When CCuLa2Pt in No. 123 is calculated with SevenNet-0 (machine-learned potential), the heat of formation is -0.29 eV/atom.
When HfS2Sn in No. 166 is calculated with r²SCAN+SOC, the heat of formation is -1.23 eV/atom.
We ran SCAN on potassium bismuth disulfide in No. 164 and found that its heat of formation is -0.88 eV/atom.
When Hf2Se3TaTe3 in No. 156 is calculated with rVV10, the heat of formation is -0.81 eV/atom.